Formula  Space group  Case  Functional  Remark  Result
PbSiSb2  R3m  -  PBE+D3(BJ)  -  volume 34.6 Å³/atom
Gd3Ag4Si6 (gadolinium silver silicide)  No. 139  -  PBE+U  -  magnetic moment 1.65 μB/atom
La2MnSiO6  No. 123  -  MACE-MPA-0 (machine-learned potential)  without LO-TO splitting  highest zone-center phonon 839 cm-1
ScZnGe (scandium zinc germanide)  No. 189  -  LDA  -  volume 16.4 Å³/atom
TiZrN2 (titanium zirconium nitride)  No. 123  under an applied pressure of 4 GPa  r2SCAN  -  volume 10.8 Å³/atom
PbTi2NbO6 (lead titanium niobium oxide)  No. 155  -  PBE  -  formation energy -2.20 eV/atom
HfZrO4 (hafnium zirconium oxide)  No. 65  -  SevenNet-l3i5+D3(BJ) (machine-learned potential)  -  lowest optical phonon at the zone centre (negative if imaginary) 109.3 cm⁻¹
CaWO4  I41/a  -3% biaxial strain in the (001) plane, other dimensions held  TASK  -  calculated band gap 4.91 eV